Simulation summary

trigonal Sc2Au3In (P-3m1, #164), neutral V_Au (next to 6 Au, 3 In and 5 Sc), supercell of 36 atoms
functional: DFT-HSE06
DOS near E_F (about ±0.4 eV): 0.403 states/eV per atom